When the (110) β-platinous iodide surface (10.3 Å film) is calculated with optB88-vdW, the conduction band minimum below the vacuum level is 5.1 eV. We ran r²SCAN+D3(BJ) on the (110) surface of chalcopyrite CuGaSe2 [I-42d] (7.9 Å film) (remark: doubtful: it includes the strain energy of another functional's geometry) and found that its surface energy γ is 0.6 J/m^2. We ran PBEsol on Si substituting for In in InGaAl2O6 [R3] (1 in 4) and found that its energy of substitution is -0.1 eV. When the (001) surface of anatase IrO2 [I41/amd] (12.1 Å film) is calculated with PBEsol, the surface energy γ is 1.5 J/m^2. When a 2D slab of indium(II) selenide [R3m] (3 layers) is calculated with rSCAN, the ionisation energy is 5.8 eV. When the (0001) A-type lutetium(III) oxide surface [P-3m1] (11.4 Å film) is calculated with rSCAN, the conduction band minimum below the vacuum level is 2.5 eV. In experiments on Lu2O3 (Ia-3), the electron affinity is 2 eV. We ran PBEsol on substitutional bismuth in trigonal elemental selenium (1 in 27) and found that its computed HOMO-LUMO gap is 0.000 eV. We ran PBE on the (001) surface of Ba2HfO4 [I4/mmm] (13.6 Å film) and found that its mean nearest-neighbor separation is 2.280 Å, its film thickness (nucleus to nucleus) is 10.93 Å and its shortest interatomic contact is 2.064 Å. When a lead dopant on an indium site in Y3In2N5 [R-3m] (1 in 6) is calculated with PBE, the energy of substitution is 2.0 eV. We ran PW91 on a potassium dopant on a strontium site in SrPd2PAs [P4mm] (25% K) and found that its electronic density of states near the Fermi level (within about 0.4 eV) is 0.394 states/eV per atom. When the (11-20) α-NaFeO2-type potassium bismuth disulfide surface (8.3 Å film) is calculated with r2SCAN, the ionisation energy is 4.6 eV. We ran PBE on the (110) surface of Ti2PdZn [P4mm] (6.8 Å film) and found that its electron work function is 4.4 eV.